Simulation summary

Calculations on Mg5 S2 Se3 Te1 Zn1 (#6) with MACE-MPA-0 (machine-learned potential) yield a bulk modulus B$_0$ of 47 GPa. With EAM (force field), we obtain for CoPdNi (I4mm) a bulk modulus B$_0$ of 164 GPa. Calculations on S3 Te5 (#221) with DFT (PBE) yield a bulk modulus B$_0$ of 60 GPa. Calculations on CsYCdTe2Se (Cmcm) with PET-OMat-S+D3(BJ) (machine-learned potential) yield a bulk modulus B$_0$ of 23 GPa. With MACE-MPA-0 (machine-learned potential), we obtain for Mo1 O9 Re1 W1 (#156) a bulk modulus B$_0$ of 162 GPa. Calculations on Mg2Pt2TiMnO8 (C2/m) with PET-OMat-S (machine-learned potential) yield a bulk modulus B$_0$ of 116 GPa. Calculations on Hf4 Ni4 Pb1 Si3 (#215) with SevenNet-0 (machine-learned potential) yield a bulk modulus B$_0$ of 157 GPa. Calculations on c-elemental silicon with DFT (PBE) yield a bulk modulus B$_0$ of 89 GPa. Experiment gives it a bulk modulus of 99 GPa (diamond).